Simulation summary

transition-state theory on rev-vdW-DF2//r2SCAN+rVV10 gives the reaction Ru(acac)3 → C15H20O6Ru* + H* (by C-H scission; Ru(acac)3 = tris(acetylacetonato)ruthenium) on Pt(111) (clean surface) (lateral cell area 1.67 nm², under 10 Pa of gas) (remark: this method missed its lab check on sticking probabilities) a log k_b (base 10, backward reaction, s⁻¹) at 250 °C of -0.1.
transition-state theory on r2SCAN+rVV10 gives the reaction C5H14NSi* → CH2* + C4H12NSi* at a full inhibitor layer of (dimethylamino)trimethylsilane (bound by SiMe3(NMe2) → SiC5H14N* + ½ H2; 2.0 per nm²) on bare Mo(110) (1.54 nm² cell) (remark: this method missed its lab check on layers' densities and losses; the products may lie far above their lowest places; with estimated vibrations) a log k_b (base 10, backward reaction, s⁻¹) at 250 °C of 7.1.